First-principles data

- hydrolysis of SiF3–OSi(OH)3 (a cluster mimicking SiO2) at the Si–O bond promoted by H3PO4(aq), with 3 extra explicit water molecules and 1 M etchant, via an associative route: ωB97M-V/C-PCM//B3LYP-D4 (remark: this method missed its lab check; in ωB97M-V/SMD it lies below a neighboring minimum, so is no barrier from that side) free energy of the third transition state (2 hydrogen transfers) relative to the isolated reactants at 25 °C 24.3 kJ mol⁻¹
- aqueous reaction Si(OH)3-NHSiH3 + F⁻ (Si–N cleavage, SiN_x cluster model), with 3 extra explicit water molecules and 1 M etchant, via an associative route: ωB97M-V/C-PCM//B3LYP-D4 (remark: this method missed its lab check; in ωB97M-V/SMD it lies below a neighboring minimum, so is no barrier from that side) Gibbs energy ΔG of transition state 3 (hydrogen transfer step) with respect to infinitely separated reactants at 25 °C 61.1 kJ mol⁻¹
- the aqueous cleavage of the Si-O bond of SiF-O at a corner of the cage Si4O6, whose other corners bear H (a cluster model of SiO2) by H3PO4, 3 further explicit waters, etchant at 1 mol/L, associative path: PBE0-D3(BJ)/SMD//B3LYP-D4 (remark: this method missed its lab check; in ωB97M-V/SMD it lies below a neighboring minimum, so is no barrier from that side) Gibbs energy ΔG of transition state 3 (hydrogen transfer step) with respect to infinitely separated reactants at 25 °C 18.5 kJ mol⁻¹
- breaking of the Si-Sn bond in a cluster model of SiGeSn, SiH3-SnH3, on reaction with HF2⁻ in the aqueous phase, with 3 extra explicit water molecules and 1 M etchant, via an associative route: PBE0-D3(BJ)/SMD//B3LYP-D4 (remark: this method missed its lab check; in ωB97M-V/SMD it lies below a neighboring minimum, so is no barrier from that side) relative Gibbs energy of TS3 at 25 °C (Si-F bond formation and H transfer, separated reactants = 0) 44.6 kJ mol⁻¹